{"formula": "methylated amorphous SiO2 (a model of SiOCH), with 2.8 Si-CH3 and 1.4 OH per nm²", "case": "reaction C-H* + RuO4 → C-(RuO4·H)* at a full inhibitor layer of pivalic acid (bound by tBuCOOH + OH* → C5H9O2* + H2O; 0.7 per nm²), 1.45 nm² cell, gas at 10 Pa", "xc": "transition-state theory on optB88-vdW//r²SCAN+rVV10", "remark": "not checked against measurements; one patch of a glass that a learned potential made; the slab may have a lower form; with estimated vibrations", "common logarithm of the net per-site reaction rate in s⁻¹ at 150 °C, competition from other reactions ignored": -9.4, "common logarithm of the net per-site reaction rate in s⁻¹ at 250 °C, competition from other reactions ignored": -7.6, "common logarithm of the net per-site reaction rate in s⁻¹ at 350 °C, competition from other reactions ignored": -7.7}